DFT results

HSE06+D3(BJ) run on vacant S site near the amorphous HfO2/monolayer MoS2 interface, z = 1.5 Å into the ML MoS2 from interface 1, site with 3 Mo nearest neighbours (remark: one site in one model; this method missed its lab check) finished: isotropic 95Mo hyperfine splitting constant of the atom bearing the most spin density, in the +1 charge state = -24.6 MHz